DFT results

Within DFT-PBE, Zr3SnN (P6_3/mmc, #194) is found to have a formation energy of -0.91 eV/atom.
Within DFT (r2SCAN), ZrMoGe (Pnma) is found to have a formation energy of -0.65 eV/atom.